{"compound": "α-Ga2O3", "space_group": "R-3c, rhombohedral", "system": "N_i center", "method": "DD-RSH-CAM", "remark": "a lower state may be missing; the host's gap may be too wide; this method missed its lab check", "(3+/2+) triple donor level above the valence band [eV]": 3.28, "(3+/2+) triple donor level below the conduction band [eV]": 2.62, "(2+/0) transition level above the valence band [eV]": 3.31, "(2+/0) transition level below the conduction band [eV]": 2.59, "(0/−) acceptor level above the valence band [eV]": 4.22, "(0/−) acceptor level below the conduction band [eV]": 1.68}
{"compound": "cubic CdS", "space_group": "F-43m, cubic", "system": "W_Cd center", "method": "G0W0@r²SCAN + r²SCAN relaxation energies", "remark": "spin-orbit coupling matters here, and is left out; less sure for a partly filled d or f shell; a charge may not be stable; an unsure finite-size correction; not converged with the cell's size; not checked against measurements", "(4+/3+) transition level above the valence band [eV]": 0.33}
{"compound": "alpha-Al2O3", "system": "S_O center", "method": "r²SCAN with HSE06 band edges", "remark": "an unsure finite-size correction; the host's gap may be too narrow", "(4+/2+) transition level above the valence band [eV]": 1.17, "(4+/2+) transition level below the conduction band [eV]": 6.94}
{"compound": "GaN", "system": "Co_Ga center", "method": "r²SCAN with HSE06 band edges", "remark": "less sure for a partly filled d or f shell; the host's gap may be too narrow; this method missed its lab check", "(2+/+) double donor level above the valence band [eV]": 0.38, "(2+/+) double donor level below the conduction band [eV]": 2.83, "(+/0) donor level above the valence band [eV]": 0.71, "(+/0) donor level below the conduction band [eV]": 2.50, "(0/−) acceptor level above the valence band [eV]": 1.80, "(0/−) acceptor level below the conduction band [eV]": 1.42}
{"compound": "B on Se's site in free-standing monolayer 2H-MoSe2", "method": "HSE06", "remark": "such values missed their lab check", "(+/0) donor level above the valence band [eV]": -0.10, "(+/0) donor level below the conduction band [eV]": 2.08, "(+1/0) charge transition level relative to the vacuum level [eV]": -5.82, "(0/−) acceptor level above the valence band [eV]": 0.76, "(0/−) acceptor level below the conduction band [eV]": 1.22, "(0/-1) charge transition level relative to the vacuum level [eV]": -4.97}
{"compound": "4H-SiC", "system": "Mn_Si center, hexagonal Si site, spin moment 4 μB in charge state -1 and 5 μB in charge state -2", "method": "HSE06", "(−/2−) double acceptor level above the valence band [eV]": 2.09, "(−/2−) double acceptor level below the conduction band [eV]": 1.05}
{"compound": "cubic Y2O3", "space_group": "Ia-3", "system": "Si on O's site", "method": "G0W0@r²SCAN + r²SCAN relaxation energies", "remark": "an unsure finite-size correction; a charge may not be stable; the host's gap may be too narrow; the carriers probably lie mostly on the host's atoms; not converged with the cell's size; not checked against measurements", "(5+/4+) transition level above the valence band [eV]": 2.07}
{"compound": "HfZrO4", "space_group": "Cmmm", "system": "Sb on Zr's site", "method": "HSE06", "remark": "the host's gap may be too narrow; this method missed its lab check", "(+/−) transition level above the valence band [eV]": 3.52, "(+/−) transition level below the conduction band [eV]": 1.80}
{"compound": "alpha-GeTe", "space_group": "R3m", "system": "Ti on Ge's site", "method": "r²SCAN+rVV10 with HSE06 band edges", "remark": "spin-orbit coupling matters here, and is left out; less sure for a partly filled d or f shell; this method missed its lab check", "(+/0) donor level above the valence band [eV]": 0.34, "(+/0) donor level below the conduction band [eV]": 0.38}
{"compound": "B-Ta2O5", "space_group": "C2/c, monoclinic", "system": "B_i center", "method": "HSE06", "remark": "a lower state may be missing; the host's gap is unsure; this method missed its lab check", "(3+/2+) triple donor level above the valence band [eV]": 4.16, "(3+/2+) triple donor level below the conduction band [eV]": 0.60}
{"compound": "monoclinic ZrO2", "space_group": "P21/c", "system": "Cu on Zr's site", "method": "HSE06", "remark": "less sure for a partly filled d or f shell; a charge may not be stable; the host's gap may be too narrow; this method missed its lab check", "(2+/+) double donor level above the valence band [eV]": 0.72, "(2+/+) double donor level below the conduction band [eV]": 4.55}
{"compound": "InGaZnO4", "space_group": "P2/m", "system": "Rh on Ga's site, with its cations ordered, in its lowest form at each charge", "method": "r²SCAN", "remark": "one charge would lose its carrier to a band; not checked against measurements", "(2+/+) double donor level above the valence band [eV]": -0.04, "pressure derivative of the (+2/+1) level position above the valence-band maximum [meV/GPa]": -18, "d[E_C − ε(+2/+1)]/dP [meV/GPa]": 38}